{"compound": "fluorinated anatase TiO2(101) (10.3 F nm⁻²)", "system": "reaction Ti(acac)3* + F* + Sn(acac)2(g) → Ti(acac)4* + SnF(acac)(g) at a top Ti atom (originally bonded to 4 O and 2 F), 1.16 nm² cell", "method": "HSE06-D3(BJ)//r2SCAN+rVV10", "remark": "not checked against measurements; a state may be metastable; crowded by its periodic images", "reaction energy of the ligand's uptake [eV]": 0.43}
{"compound": "α-quartz silica", "space_group": "P3_221", "system": "As–vacancy defect pair (As_Si–V_O), charge 0, spin 1/2, about C1 symmetry, nucleus: O with 1 Si at 1.62 Å and 1 As at 1.77 Å, 3.42 Å from the atom with the most spin", "method": "hybrid DFT (HSE06)", "net p spin on the atom (in its PAW sphere) [electrons]": 0.001}
{"compound": "wurtzite-phase AlN in which 12.5% of the cations are replaced by magnesium and 12.5% by zirconium, with every second basal cation layer left undoped", "system": "stress-free, Al36Mg6Zr6N48 cell, single domain", "method": "DFT (PBEsol)", "remark": "not checked against measurements", "elastic constant C11 [GPa]": 304, "elastic constant C12 [GPa]": 131, "elastic constant C13 [GPa]": 115, "elastic constant C33 [GPa]": 261, "elastic constant C44 [GPa]": 88}
{"compound": "HfO2 with tungsten on 6.25% of its cation sites and charge-compensating vacancies on 3.12% of its cation sites, in the polar orthorhombic Pca2_1 phase", "system": "stress-free, one quasi-random Hf29W2O64 cell, uniform polarization reversal with the polar and spacer layers swapping roles", "method": "r2SCAN+rVV10", "remark": "this method missed its lab check; real films switch at far lower fields", "intrinsic coercive field from the path's steepest slope (forward) [MV/cm]": 13.2, "intrinsic coercive field from the path's steepest slope (backward) [MV/cm]": 12.6}
{"compound": "the gas-phase abstraction Ru(cymene)(chd) + H → Ru(cyclo[CH2CHCHCHCHCH])(cymene) + H2", "system": "chd: 1,3-cyclohexadiene, cymene: p-cymene", "method": "ωB97M-V//ωB97X-D3(BJ)", "remark": "this method missed its lab check on transition metals' reaction enthalpies", "reaction enthalpy at 298 K [kJ/mol]": -76.0, "Gibbs energy of reaction at 100 °C and 1 bar [kJ/mol]": -87.9, "Gibbs energy of reaction at 200 °C and 1 bar [kJ/mol]": -91.1, "Gibbs energy of reaction at 300 °C and 1 bar [kJ/mol]": -94.4, "Gibbs energy of reaction at 400 °C and 1 bar [kJ/mol]": -97.6}
{"compound": "gas-phase electron-impact dissociative ionization PbCl4 + e⁻ → Cl⁺ + PbCl3 + 2e⁻", "method": "CCSD(T)//ωB97X-D3(BJ)", "remark": "not checked against measurements", "thermochemical threshold energy at 0 K [eV]": 15.48}
{"compound": "α-Al2O3", "space_group": "R-3c", "system": "Ru on Al's site, net spin 0 μB at charge -1 and 1 μB at charge -2", "method": "DFT (r2SCAN)", "remark": "one charge is never the lowest (negative U); from an extrapolated curve; such values missed their lab check", "relaxation energy (charge -2, from the geometry of charge -1) [eV]": 1.59, "Huang Rhys factor (charge -2, from the geometry of charge -1)": 25}
{"compound": "one W atom on free-standing monolayer 1H-WS2 with O in place of one S of the upper face", "system": "where it lands from below", "method": "r2SCAN+rVV10", "Bader charge of W [e]": 0.89, "Hirshfeld moment of W [μB]": 2.61, "net spin moment [μB]": 4, "shortest W-S distance [Å]": 2.23, "shortest W-W distance [Å]": 2.75}
{"compound": "amorphous Si3N4 with 4.3 NH2 and 4.3 NH per nm²", "system": "HfCl4 adsorbed on a full inhibitor layer of butylamine (bound by BuNH2 → C4H11N*; 1.7 per nm²), less one molecule per cell,, 1.16 nm² cell", "method": "transition-state theory on ωB97M-V//r2SCAN+rVV10", "remark": "not checked against measurements; one patch of a glass that a learned potential made; the slab has a lower form; with estimated vibrations", "Arrhenius activation energy of molecular desorption (250 °C) [eV]": 2.92, "log10 of the rate constant of molecular desorption in s⁻¹ (150 °C)": -16.0, "log10 of the rate constant of molecular desorption in s⁻¹ (250 °C)": -9.4, "log10 of the rate constant of molecular desorption in s⁻¹ (350 °C)": -4.9}
{"compound": "a free-standing (001) film of 12 cation layers cut from polar orthorhombic (Pca21) ZrO2", "system": "polar axis c, 1×2 cell, with 1 × (O²⁻ added on the positive face and O²⁻ taken off on the negative face) per 53 Å² cell", "method": "r2SCAN+rVV10", "remark": "not checked against measurements; the k-mesh can miss a band edge", "ionisation energy (polarization's positive face) [eV]": 7.27, "ionisation energy (polarization's negative face) [eV]": 7.49, "electron affinity (polarization's positive face) [eV]": 3.55, "electron affinity (polarization's negative face) [eV]": 3.78, "calculated band gap (counting any surface states) [eV]": 3.72}
{"compound": "Ti(N(CH3)2)2Cl adsorbed on N/Ti-terminated TiN(100)", "method": "rev-vdW-DF2", "shortest bond from adsorbate Ti to surface N [Å]": 1.96, "shortest bond from adsorbate Ti to surface Ti [Å]": 2.73, "shortest bond from adsorbate N to surface Ti [Å]": 2.28, "shortest bond from adsorbate Cl to surface Ti [Å]": 2.77, "longest Ti-N bond length within the adsorbate [Å]": 2.03, "longest C-N bond length within the adsorbate [Å]": 1.47}
{"compound": "Σ3 (112)[1-10] symmetric tilt CSL boundary in CsCl-type NiAl with Ni substituted by Zn", "system": "one solute atom per 0.80 nm²", "method": "DFT (r2SCAN)", "remark": "not checked against measurements", "segregation energy from a substitutional site in bulk NiAl (negative if bound) (most stable site) [eV]": -0.34}